Calculated properties

Formula, Case, Functional, Remark, ²⁷Al Fermi contact coupling A_iso [MHz], ²⁷Al dipolar hyperfine coupling b (A_∥ = a_iso + 2b) [MHz]
w-AlN, "nearest-neighbor Ge_Al–V_Al pair, charge +1, spin 3/2, about Cs symmetry, nucleus: Al with 4 N at 1.87 to 1.88 Å, 1.88 Å from the atom with the most spin, mean of 2 alike", r2SCAN on HSE06 geometries, the isotropic part lacks core polarization, -9.57, 0.34